{"formula": "Zr9Mo4Si", "sg": "P6_3/mmc", "xc": "r2SCAN", "average net Bader charge per Zr atom [e]": 0.85, "average net Bader charge per Mo atom [e]": -1.35, "average net Bader charge per Si atom [e]": -2.23}
{"formula": "RbMnCrSe3", "sg": "P2_1/m", "xc": "r²SCAN+rVV10", "density of states effective mass for electrons [m_0]": 8.3, "300 K effective density of conduction-band states N_C [cm^-3]": 6e+20, "spacing of the two lowest conduction bands in the spin channel of the CBM [eV]": 0.00, "valence-band hole effective mass [m_0]": 0.82, "m*_DOS,h [m_0]": 2.5, "VB effective density of states at room temperature [cm^-3]": 1e+20}
{"formula": "K2Th2S5", "sg": "Cmce", "xc": "r²SCAN+rVV10", "electron effective mass along c [m_0]": 0.56, "electron effective mass m_e* along the b direction [m_0]": 0.56, "electron effective mass along a [m_0]": 9.9}
{"formula": "Cu6ZnGa2", "sg": "C2/m", "xc": "r2SCAN", "reflectivity (450 nm) [%]": 57, "reflectivity (550 nm) [%]": 67, "reflectivity (633 nm) [%]": 72, "reflectivity (650 nm) [%]": 73}
{"formula": "SrRuZn3", "sg": "C2/m", "xc": "r2SCAN", "mean imaginary dielectric constant ε₂ due to interband transitions at wavelengths of 800 to 2500 nm": 30}
{"formula": "SrMgPtAg", "sg": "R3m", "xc": "r2SCAN", "reflectivity (450 nm) [%]": 42, "reflectivity (550 nm) [%]": 58, "reflectivity (633 nm) [%]": 61, "reflectivity (650 nm) [%]": 62}
{"formula": "Y4Ru2Zn", "sg": "R-3m", "xc": "r2SCAN", "11 component of the elastic stiffness tensor in Voigt notation [GPa]": 115, "12 component of the elastic stiffness tensor in Voigt notation [GPa]": 67.3, "13 component of the elastic stiffness tensor in Voigt notation [GPa]": 68.1, "33 component of the elastic stiffness tensor in Voigt notation [GPa]": 112, "44 component of the elastic stiffness tensor in Voigt notation [GPa]": 39.3, "14 component of the elastic stiffness tensor in Voigt notation [GPa]": 11.2}
{"formula": "BiAuF6", "sg": "P4_12_12", "xc": "r²SCAN + spin-orbit coupling", "spin-orbit-induced spin splitting in the valence band [meV]": 0.00, "linear-in-k valence-band spin-splitting parameter [eV Å]": 0.11, "spin-orbit-induced spin splitting in the conduction band [meV]": 7, "spin-splitting coefficient α_CB [eV Å]": 0.10}
{"formula": "NaAg2YBr6", "sg": "R3", "xc": "r²SCAN+rVV10", "in-plane (ab) hole effective mass [m_0]": 1.9, "m_h* along c [m_0]": 1.1}
{"formula": "Y4PtSe3", "sg": "Cmmm", "xc": "r2SCAN", "ρλ product along the least favorable axis [×10⁻¹⁶ Ω m²]": 32.9}
{"formula": "Sr3PbCl8", "sg": "I4/mmm", "xc": "r²SCAN+rVV10 shifted to the HSE06 gap", "n(0)": 1.80, "optical dielectric constant": 3.25, "refractive index at 589 nm": 1.84, "optical anisotropy Δn in the long-wavelength limit": 0.001, "birefringence at a wavelength of 589 nm": 0.001, "Abbe number": 34}
{"formula": "MgPd4Cu", "sg": "C2/m", "xc": "r2SCAN", "reflectivity (450 nm) [%]": 54, "reflectivity (550 nm) [%]": 58, "reflectivity (633 nm) [%]": 61, "reflectivity (650 nm) [%]": 62}
{"formula": "PbRuF7", "sg": "P-1", "case": "99Ru Mössbauer spectroscopy", "xc": "r²SCAN+rVV10", "Ru Mössbauer isomer shift with respect to ruthenium metal [mm/s]": 0.07, "Ru quadrupole interaction eQV_zz [mm/s]": 0.10, "V_zz(Ru) [×10²¹ V/m²]": 1.26, "Ru quadrupolar asymmetry parameter η_Q": 0.14}
{"formula": "RbNaCuF6", "sg": "Ima2", "xc": "r2SCAN", "enthalpy of formation [eV/atom]": -2.12}
{"formula": "CrFe2Rh", "sg": "I-4m2", "xc": "r2SCAN", "volume [Å³ per atom]": 13.0}
{"formula": "La2Ga3Ge2", "sg": "C2/m", "xc": "r2SCAN", "volume [Å³ per atom]": 23.0}